Within r2SCAN with HSE06's shift, amorphous As26Te74 (remark: a learned potential made the glass) is found to have an index of refraction (n) for 1550 nm light of 4.635.

amorphous S0.56Sb0.26Ge0.18 was studied in r²SCAN (remark: a learned potential made the glass), where its static dielectric constant ε0 equals 14.9.

Within r2SCAN with HSE06's shift, amorphous B43Al33Si24 oxynitride with 35% N (remark: a learned potential made the glass) is found to have a theoretical optical band gap Eg from the Tauc plot of 5.26 eV and an index of refraction (n) for 633 nm light of 1.684.

amorphous Hf88Al12 oxynitride with 50% N was studied in r2SCAN with HSE06's shift (remark: a learned potential made the glass), where its theoretical optical band gap Eg from the Tauc plot equals 3.35 eV and its index of refraction (n) for 633 nm light equals 2.429.

Within r²SCAN, amorphous silicon boron oxynitride (Si0.94B0.06O0.884N0.724) (remark: a learned potential made the glass) is found to have a static dielectric constant ε0 of 5.49.

amorphous silicon magnesium strontium boron oxynitride (Si0.5Mg0.23Sr0.21B0.06O1.311N0.146) was studied in r2SCAN with HSE06's shift (remark: a learned potential made the glass), where its theoretical optical band gap Eg from the Tauc plot equals 5.87 eV and its index of refraction (n) for 633 nm light equals 1.644.

amorphous Si76B24 oxynitride with 5% N was studied in r2SCAN+rVV10 (remark: a learned potential made the glass), where its density ρ equals 2.206 g/cm3, its Young modulus equals 58.9 GPa, its average cation coordination number equals 3.74, its mean bond length equals 1.579 angstrom and its formation energy equals -2.75 eV per atom.

Within r2SCAN with HSE06's shift, amorphous Zn0.4Si0.3W0.2Sn0.1O1.8 (remark: a learned potential made the glass) is found to have a theoretical optical band gap Eg from the Tauc plot of 4.25 eV and an index of refraction (n) for 633 nm light of 1.829.

amorphous Sb0.52Te0.25S0.16Si0.07 was studied in r2SCAN with HSE06's shift (remark: a learned potential made the glass; this method failed a lab check: Tauc gap, between like materials), where its theoretical optical band gap Eg from the Tauc plot equals 0.488 eV.

Within r²SCAN, amorphous Fe0.63B0.16Al0.15Cr0.06 (remark: a learned potential made the glass) is found to have a density ρ of 6.489 g/cm3, an average coordination number of 12.2, a mean bond length of 2.512 angstrom and a formation energy of 0.00952 eV per atom.

Within r²SCAN, amorphous Se0.85Te0.1As0.05 (remark: a learned potential made the glass) is found to have a static dielectric constant ε0 of 10.6.

Within r2SCAN+rVV10, amorphous Si0.62B0.26Li0.12O1.69 (remark: a learned potential made the glass) is found to have a density ρ of 2.273 g/cm3, a Young modulus of 59.2 GPa, an average cation coordination number of 3.74, a mean bond length of 1.617 angstrom and a formation energy of -2.82 eV per atom.

amorphous Cu50Zr50 was studied in r²SCAN (remark: a learned potential made the glass), where its density ρ equals 7.394 g/cm3, its average coordination number equals 12.1, its mean bond length equals 2.906 angstrom and its formation energy equals -0.0520 eV per atom.

Within r2SCAN with HSE06's shift, amorphous silicon-tellurium-sulfur (10 at.% Si, 50 at.% Te and 40 at.% S) (remark: a learned potential made the glass) is found to have an index of refraction (n) for 1550 nm light of 3.759.

Within r2SCAN with HSE06's shift, amorphous Hf63Si27Ta10 oxide (remark: a learned potential made the glass) is found to have a theoretical optical band gap Eg from the Tauc plot of 5.35 eV and an index of refraction (n) for 633 nm light of 1.919.

amorphous silicon aluminum oxynitride (Si0.62Al0.38O1.431N0.253) was studied in r²SCAN (remark: a learned potential made the glass), where its static dielectric constant ε0 equals 6.17.

Within r2SCAN+rVV10, amorphous Ba38B31Si31 oxide (remark: a learned potential made the glass) is found to have a density ρ of 3.855 g/cm3, a Young modulus of 47.3 GPa, an average cation coordination number of 5.11, a mean bond length of 2.248 angstrom and a formation energy of -3.01 eV per atom.

amorphous Si80La20 oxynitride with 20% N was studied in r²SCAN (remark: a learned potential made the glass), where its static dielectric constant ε0 equals 9.01.

Within r2SCAN+rVV10, amorphous B44N41H8C7 at 2.928 g/cm³ (remark: a learned potential made the glass) is found to have a Young modulus of 450 GPa, an average coordination number of 3.62, a mean bond length of 1.529 angstrom, a formation energy of -0.660 eV per atom and a P of 13 GPa.

Within r2SCAN with HSE06's shift, amorphous Ge30S40Se30 (remark: a learned potential made the glass; this method failed a lab check: Tauc gap, between like materials) is found to have a theoretical optical band gap Eg from the Tauc plot of 2.12 eV.

amorphous Ta0.5Ti0.35Nb0.15O2.33 was studied in r²SCAN (remark: a learned potential made the glass), where its static dielectric constant ε0 equals 21.8.

amorphous Ge25S25Se25Te25 was studied in r2SCAN+rVV10 (remark: a learned potential made the glass), where its density ρ equals 4.144 g/cm3, its Young modulus equals 16.5 GPa, its average coordination number equals 2.53, its mean bond length equals 2.408 angstrom and its formation energy equals -0.147 eV per atom.

amorphous Co65B20Fe15 was studied in r²SCAN (remark: a learned potential made the glass), where its density ρ equals 8.162 g/cm3, its average coordination number equals 12.2, its mean bond length equals 2.417 angstrom and its formation energy equals 0.0153 eV per atom.

amorphous La50Zr36Ta14 oxide was studied in r2SCAN with HSE06's shift (remark: a learned potential made the glass), where its theoretical optical band gap Eg from the Tauc plot equals 5.14 eV and its index of refraction (n) for 633 nm light equals 2.102.